{"formula": "Re2SSeTe2", "sg": "P3m1", "case": "on the lattice of W2SSeTe2", "xc": "LAK", "near-Fermi-level density of states (DOS, window half-width ≈ 0.2 eV) [states/eV per atom]": 0.553, "degree of spin polarisation around EF [%]": 80.24, "max. atomic spin moment ms [Bohr magnetons]": 1.226}
{"formula": "niobium titanium oxide NbTi2O6", "sg": "P-3m1, #164", "xc": "r2SCAN+D3(BJ)-ATM", "remark": "doubtful: the average over energy may be far from the value at the Fermi level itself, and can even change the other way", "near-Fermi-level density of states (DOS, window half-width ≈ 0.2 eV) [states/eV per atom]": 0.568}
{"formula": "Ag-Cu-Al compound AgCu2Al", "sg": "F-43m, #216", "xc": "PBEsol", "near-Fermi-level density of states (DOS, window half-width ≈ 0.2 eV) [states/eV per atom]": 0.265, "average vF [10⁵ m/s]": 12.37}
{"formula": "gold bismuth sulfide AuBiS2", "sg": "P3m1, #156", "xc": "r2SCAN", "near-Fermi-level density of states (DOS, window half-width ≈ 0.2 eV) [states/eV per atom]": 0.245, "average vF [10⁵ m/s]": 4.987}
{"formula": "Mg-Pd-Zn compound MgPdZn2", "sg": "Fm-3m, #225", "xc": "PW91", "near-Fermi-level density of states (DOS, window half-width ≈ 0.2 eV) [states/eV per atom]": 0.279, "average vF [10⁵ m/s]": 11.80}
{"formula": "ordered Li2Sn0.5Si0.5P2", "sg": "Amm2, #38", "case": "at 12 GPa", "xc": "PBE", "near-Fermi-level density of states (DOS, window half-width ≈ 0.2 eV) [states/eV per atom]": 0.174}
{"formula": "tantalum platinum sulfide TaPtS4", "sg": "P2/m, #10", "xc": "PBE+D3(BJ)", "near-Fermi-level density of states (DOS, window half-width ≈ 0.2 eV) [states/eV per atom]": 0.557}
{"formula": "Hf5C2Ge2Sn", "sg": "R3m", "xc": "PBEsol", "near-Fermi-level density of states (DOS, window half-width ≈ 0.2 eV) [states/eV per atom]": 0.508}
{"formula": "ReSSe", "sg": "P-3m1, #164", "case": "on the lattice of WSSe", "xc": "PBE+D3(BJ)", "near-Fermi-level density of states (DOS, window half-width ≈ 0.2 eV) [states/eV per atom]": 0.706}
{"formula": "diplatinum silicide (Pt2Si)", "sg": "P6_3/mmc, #194", "xc": "PBEsol", "near-Fermi-level density of states (DOS, window half-width ≈ 0.2 eV) [states/eV per atom]": 0.408}
{"formula": "Co-Pt-Ni compound CoPtNi2", "sg": "R3m, #160", "xc": "PBEsol", "near-Fermi-level density of states (DOS, window half-width ≈ 0.2 eV) [states/eV per atom]": 1.302, "average vF [10⁵ m/s]": 2.897, "degree of spin polarisation around EF [%]": -72.40, "max. atomic spin moment ms [Bohr magnetons]": 1.870}
{"formula": "bismuth ruthenium oxide BiRuO3", "sg": "R3c, #161", "case": "-0.75% uniaxial strain along [0001]", "xc": "WC", "near-Fermi-level density of states (DOS, window half-width ≈ 0.2 eV) [states/eV per atom]": 0.682}
{"formula": "InAlNSb", "sg": "Pm, #6", "xc": "optB88-vdW", "near-Fermi-level density of states (DOS, window half-width ≈ 0.2 eV) [states/eV per atom]": 0.288}
{"formula": "ScBN2", "sg": "P-6m2", "case": "on the lattice of AlBN2", "xc": "r2SCAN", "remark": "doubtful", "near-Fermi-level density of states (DOS, window half-width ≈ 0.2 eV) [states/eV per atom]": 0.087}
{"formula": "Al-Cu compound AlCu", "sg": "P-6m2, #187", "case": "on the lattice of TiCu", "xc": "LDA", "near-Fermi-level density of states (DOS, window half-width ≈ 0.2 eV) [states/eV per atom]": 0.280, "average vF [10⁵ m/s]": 9.646}
{"formula": "vanadium tungsten nitride VW2N3", "sg": "P-6m2, #187", "xc": "LDA", "near-Fermi-level density of states (DOS, window half-width ≈ 0.2 eV) [states/eV per atom]": 0.461}
{"formula": "rock-salt InN", "sg": "Fm-3m", "xc": "WC", "near-Fermi-level density of states (DOS, window half-width ≈ 0.2 eV) [states/eV per atom]": 0.029, "G_VRH [GPa]": 103.6, "Young's modulus E in the Hill approximation [GPa]": 260.2, "elastic modulus C11 [GPa]": 283.5, "elastic modulus C12 [GPa]": 124.7, "elastic modulus C44 [GPa]": 123.8}
{"formula": "TiMoS3Se", "sg": "P3m1, #156", "xc": "r2SCAN", "remark": "doubtful", "near-Fermi-level density of states (DOS, window half-width ≈ 0.2 eV) [states/eV per atom]": 0.223}
{"formula": "magnesium ruthenium oxide MgRuO3", "sg": "R-3, #148", "xc": "PBEsol", "near-Fermi-level density of states (DOS, window half-width ≈ 0.2 eV) [states/eV per atom]": 0.870, "max. atomic spin moment ms [Bohr magnetons]": 0.000}
{"formula": "iron nickel silicide FeNiSi4", "sg": "R-3m, #166", "xc": "PBEsol", "near-Fermi-level density of states (DOS, window half-width ≈ 0.2 eV) [states/eV per atom]": 0.406}
{"formula": "B2 LuAu", "sg": "Pm-3m, #221", "case": "-2% biaxial strain in the (111) plane", "xc": "r2SCAN", "near-Fermi-level density of states (DOS, window half-width ≈ 0.2 eV) [states/eV per atom]": 0.452, "average vF [10⁵ m/s]": 7.843, "total energy per atom referenced to zero strain [meV atom⁻¹]": 10.19, "mean in-plane normal stress in the tension-positive convention [GPa]": -3.494}
{"formula": "WMo2GeSi5", "sg": "Cm, #8", "case": "-2.4% uniaxial strain along [010]", "xc": "LDA", "near-Fermi-level density of states (DOS, window half-width ≈ 0.2 eV) [states/eV per atom]": 0.100}
{"formula": "tantalum hafnium carbide Ta2HfC3", "sg": "I4/mmm, #139", "xc": "PBEsol", "near-Fermi-level density of states (DOS, window half-width ≈ 0.2 eV) [states/eV per atom]": 0.286, "G_VRH [GPa]": 223.7, "Young's modulus E in the Hill approximation [GPa]": 542.6, "elastic modulus C11 [GPa]": 590.2, "elastic modulus C12 [GPa]": 232.5, "elastic modulus C13 [GPa]": 118.8}
{"formula": "tantalum tungsten selenide TaWSe4", "sg": "P-6m2, #187", "xc": "PBE+D3(BJ)", "near-Fermi-level density of states (DOS, window half-width ≈ 0.2 eV) [states/eV per atom]": 0.416}
{"formula": "ordered W0.5Mo0.5Ge0.5Si1.5", "sg": "Amm2, #38", "case": "+3% uniaxial strain along [100], other dimensions held", "xc": "PBE", "remark": "doubtful", "near-Fermi-level density of states (DOS, window half-width ≈ 0.2 eV) [states/eV per atom]": 0.114}
{"formula": "Ta3Se5S", "case": "two-dimensional (2D) nanosheet, on the lattice of Mo3Se5S", "xc": "PBE", "near-Fermi-level density of states (DOS, window half-width ≈ 0.2 eV) [states/eV per atom]": 0.858}
{"formula": "tetragonal rutile vanadium dioxide", "case": "+1% biaxial strain in the (001) plane, other dimensions held", "xc": "PBEsol", "remark": "doubtful", "near-Fermi-level density of states (DOS, window half-width ≈ 0.2 eV) [states/eV per atom]": 0.802, "total energy per atom referenced to zero strain [meV atom⁻¹]": 2.942, "mean in-plane normal stress in the tension-positive convention [GPa]": 5.474}
{"formula": "W-Mo compound W5Mo", "sg": "Cmmm, #65", "xc": "PBE", "near-Fermi-level density of states (DOS, window half-width ≈ 0.2 eV) [states/eV per atom]": 0.501}
{"formula": "ordered PbTe0.5S0.5", "sg": "Fmmm, #69", "xc": "r2SCAN+rVV10", "near-Fermi-level density of states (DOS, window half-width ≈ 0.2 eV) [states/eV per atom]": 0.172}
{"formula": "mercury aluminum oxide HgAlO2", "sg": "R-3m, #166", "xc": "LDA", "near-Fermi-level density of states (DOS, window half-width ≈ 0.2 eV) [states/eV per atom]": 0.378, "average vF [10⁵ m/s]": 3.631}
{"formula": "TiNb3Li4", "sg": "Im-3m", "case": "-3% biaxial strain in the (111) plane, other dimensions held", "xc": "PBEsol", "near-Fermi-level density of states (DOS, window half-width ≈ 0.2 eV) [states/eV per atom]": 0.507, "total energy per atom referenced to zero strain [meV atom⁻¹]": 18.39, "mean in-plane normal stress in the tension-positive convention [GPa]": -7.034}
{"formula": "AlGaNAs", "sg": "Pmm2, #25", "xc": "PBE+D3(BJ)", "near-Fermi-level density of states (DOS, window half-width ≈ 0.2 eV) [states/eV per atom]": 0.184, "average vF [10⁵ m/s]": 5.568}